Computed values

We ran r²SCAN with semicore states on an In atom (bonded to 6 O at 2.12 to 2.52 Å) in glassy InGaZnO4 (quenched sample no. 6, free of defects) (remark: such values missed their lab check, which had only other elements; a learned potential made the glass) and found that its QCC C_Q for In-115 is -202 MHz.